DFT-r2SCAN gives LaBi3O4Cl4 (Amm2, orthorhombic) a calculated band gap of 3.09 eV.
DFT-r2SCAN predicts that V15Cr (Cmmm) has a calculated band gap of 0.00 eV.
r2SCAN+U predicts that Sr2CoTcO6 (P-1, triclinic) has a calculated band gap of 0.25 eV.
DFT-HSE06 gives Cs3Ce2AcS6 (C2/m) a calculated band gap of 3.01 eV.
DFT-HSE06 gives Hg2Zn2O2(SO4)2·H2O (Pbcm) a calculated band gap of 3.98 eV.
DFT-HSE06 predicts that Rb3Tm2Cu4Br13 (Pn-3, cubic) (remark: 4f levels left out) has a calculated band gap of 3.75 eV.
DFT-HSE06 predicts that MgIn4GeSe8 (R3m, rhombohedral) has a calculated band gap of 0.00 eV.
DFT-HSE06 gives NiPdIrO6 (P-31c) a calculated band gap of 0.88 eV.
DFT-HSE06 predicts that CaLa2TiO6 (R-3, rhombohedral) has a calculated band gap of 4.97 eV.
DFT-HSE06 gives BaCu5Au7 (Imm2, orthorhombic) a calculated band gap of 0.00 eV.
DFT-HSE06 predicts that Pr2(CN2)NBr (Cmmm, orthorhombic) (remark: 4f levels left out) has a calculated band gap of 2.43 eV.
r2SCAN+rVV10 predicts that NaHoCl4 (P2/c, monoclinic) (remark: 4f levels left out) has a calculated band gap of 5.30 eV.